Crystal; Space group; System; Theory; Remark; Result
orthorhombic ErPt; Pnma, no. 62; (100) face, 3.5 Å film; DFT-PBEsol; -; "DOS within ~0.2 eV of E_F 3.894 states/eV per atom; DOS spin polarization near E_F -88.48 %; maximum local spin moment 2.497 μB"
tetragonal Nb₃Au; P4/mmm, no. 123; -; DFT (LDA); -; DOS within ~0.4 eV of E_F 0.913 states/eV per atom
trigonal Ba₄InGa₃Bi₄; P3m1, no. 156; -; DFT-PBEsol; -; computed band gap E_g 0.28 eV
Cr2CoB2; P4/mbm; (101) surface, 6.5 Å film; r²SCAN+rVV10; doubtful: it includes the strain energy of another functional's geometry; γ_surf 3.69 J m⁻²